First-principles data

Ba3Hf2ZrO9 (space group P-3m1), S substituting for O (next to 1 Hf and 1 Zr), 1 in 18; r²SCAN+D3(BJ)-ATM; substitution energy E_sub 3.66 eV
Zr3Pd4 (space group R-3), In substituting for Pd (site 2 of 3), 1 in 16; DFT-HSE06; substitution energy E_sub 0.96 eV
Ca3HfPd4 (space group P4/mmm), Ti_Hf defect, 1/4 substitution; DFT-HSE06; substitution energy E_sub 0.63 eV
antiferrodistortive SrTiO3, As_O defect (6-fold site), 1/24 substitution; MACE-MPA-0 (machine-learned potential); substitution energy E_sub 8.22 eV
BaCoSe2O8 (space group R-3), N_O defect (4-fold site), 1/24 substitution; DFT-PBEsol; substitution energy E_sub 4.06 eV
HfZrAg (space group I4mm), Ti substituting for Zr, 1 in 9; TM (remark: doubtful: it includes the strain energy of another functional's geometry); substitution energy E_sub 0.27 eV
paramelaconite (Cu4O3), C_O defect (site 1 of 2), 1/12 substitution; DFT-r2SCAN; substitution energy E_sub 4.39 eV
tetragonal SrHfO3 (space group I4/mcm), Sb_Hf defect, 1/6 substitution; MACE-MPA-0 (machine-learned potential); substitution energy E_sub 7.02 eV
NbMo5Pt2 (space group P-4m2), Zn_Pt defect, 1/8 substitution; r²SCAN+SOC; substitution energy E_sub 0.56 eV
PtS (space group P42/m), Ca_Pt defect (site 1 of 3), 1/16 substitution; MS-PBEl (remark: doubtful: it includes the strain energy of another functional's geometry); substitution energy E_sub -1.78 eV
ZrTaCo4 (space group F-43m), Ir_Co defect, 1/16 substitution; r²SCAN+rVV10; substitution energy E_sub -0.93 eV
AgCuHgSiSe4 (space group I-4), Cd substituting for Hg, 1 in 4; vdW-DF2 (remark: doubtful: it includes the strain energy of another functional's geometry); substitution energy E_sub -1.21 eV
Cu3VS3Se (space group R3m), Br_S defect, 1/12 substitution; DFT-PBEsol; substitution energy E_sub 1.14 eV
CdCN2 (space group R-3m), B substituting for C, 1 in 16; DFT-PBEsol; substitution energy E_sub 0.26 eV
AgC4N3 (space group Ima2), Pt substituting for Ag, 1 in 6; rVV10; substitution energy E_sub 1.13 eV
Rb2VCl5Br (space group I4mm), Ta_V defect, 1/4 substitution; DFT-PBEsol; substitution energy E_sub -1.64 eV